low-density amorphous structure of InGaZnO4 at 5.24 grams per cubic centimetre, Ga atom (bonded to 4 O at 1.83 to 1.89 Å), defect-free quenched configuration #2 / r2SCAN meta-GGA (remark: such values missed their lab check; a learned potential made the glass) / C_Q(⁷¹Ga): 11.6 MHz / electric-field-gradient (EFG) asymmetry η: 0.25